crystal & symmetry & case & functional & remark & work function [eV] \\
\hline
Ti4VGa3(1 0 0) slab & I4/mcm & film thickness 10.0 Å & r2SCAN meta-GGA & doubtful & 3.98 \\